DFT results

At the r2SCAN meta-GGA level, the tetragonal CrAl₂(0 0 1) surface [I4₁/amd] (t_film = 5.8 Å) shows a net moment of 1.13 μB/atom.
According to HSE06 hybrid DFT, the (010) surface of K2Ni3S4 [Fddd] (5.0 Å film) has a net moment of 0.22 μB/atom.
According to HSE06 hybrid DFT, triclinic Co₄Pt₆Ni₂CuAu₃ [P1] has a net moment of 0.71 μB/atom.
At the HSE06 hybrid DFT level, the (110) surface of Fe2CoPt2Ni [P4mm] (7.5 Å film) shows a net moment of 1.71 μB/atom.
At the HSEsol level, cubic RhNi₃ [Pm3̄m] shows a net moment of 1.03 μB/atom.
At the r2SCAN meta-GGA level, the tetragonal RaMnSbF(1 0 0) surface [P4/nmm] (t_film = 6.7 Å) (remark: not the ground state) shows a net moment of 0.92 μB/atom.
According to HISS, Rb4IrO4 [I4/m] (remark: not the ground state) has a net moment of 0.33 μB/atom.
At the DFT (PBEsol) level, the (110) surface of Hf5MnRh4 [P4/mmm] (4.5 Å film) shows a net moment of 0.21 μB/atom.
At the DFT (PBEsol) level, the orthorhombic K₂TiF₅(1 0 0) surface [Immm] (t_film = 4.0 Å) shows a net moment of 0.12 μB/atom.
At the rVV10 level, the tetragonal UBi₂(0 0 1) surface [P4/nmm] (t_film = 8.8 Å) (remark: not the ground state) shows a net moment of 0.73 μB/atom.
According to vdW-DF, monoclinic MnCuSn₂S₆ [Pm] has a net moment of 0.44 μB/atom.
At the DFT (PBEsol) level, the tetragonal ThFe₂Ge₂(1 0 1) surface [I4/mmm] (t_film = 11.3 Å) shows a net moment of 0.34 μB/atom.